DFT results

crystal	case	method	remark	maximum total ionisation cross section by electron impact [Å²]	electron energy at the ionization cross section maximum [eV]
gaseous TeH(vinyl)	name: hydrido(vinyl)tellurium	binary-encounter-Bethe (BEB) theory on Hartree-Fock orbitals with an ωB97M-V threshold	not checked against measurements	10.5	60
gaseous Ag(PF3)	name: (trifluorophosphine)silver	binary-encounter-Bethe (BEB) theory on Hartree-Fock orbitals with an ωB97M-V threshold	not checked against measurements; Hartree-Fock's electronic state may differ from DFT's	10.0	96
gaseous Ir(O2CH)	name: (formato)iridium	binary-encounter-Bethe (BEB) theory on Hartree-Fock orbitals with an ωB97M-V threshold	not checked against measurements; Hartree-Fock's electronic state may differ from DFT's; a ground state's spin is unsure	10.9	84
gaseous SbHMe2	name: hydridodimethylantimony	binary-encounter-Bethe (BEB) theory on Hartree-Fock orbitals with an ωB97M-V threshold	not checked against measurements	11.1	63
gaseous MgCp(SMe)	name: (cyclopentadienyl)(methanethiolato)magnesium	binary-encounter-Bethe (BEB) theory on Hartree-Fock orbitals with an ωB97M-V threshold	not checked against measurements	20.2	66
gaseous SiMe3(NH2)	name: aminotrimethylsilane	binary-encounter-Bethe (BEB) theory on Hartree-Fock orbitals with an ωB97M-V threshold	not checked against measurements	14.5	72
gaseous Ru(EtCp)(CO)	name: carbonyl(ethylcyclopentadienyl)ruthenium	binary-encounter-Bethe (BEB) theory on Hartree-Fock orbitals with an ωB97M-V threshold	not checked against measurements; Hartree-Fock's electronic state may differ from DFT's	23.9	78
gaseous FeI2(CO)4	name: tetracarbonyldiiodoiron	binary-encounter-Bethe (BEB) theory on Hartree-Fock orbitals with an ωB97M-V threshold	not checked against measurements; Hartree-Fock's electronic state may differ from DFT's	22.3	74